compound  case  method  remark  E<sub>rel</sub> (reference: AbBcA BcAaB stacking) [meV per unit cell]  distance from the top atomic plane of the lower layer to the bottom atomic plane of the upper layer [Å]
bilayer of α-In2Se3-type Al2Se3 (fourfold side up) on α-In2Se3-type Al2Se3 (fourfold side down) midway between AbBcA BcAaB and AbBcA CaBbC stacking  sites lettered from the bottom, anions in capitals  optB86b-vdW  not checked against measurements; sensitive to the choice of valence shells  20.17  3.348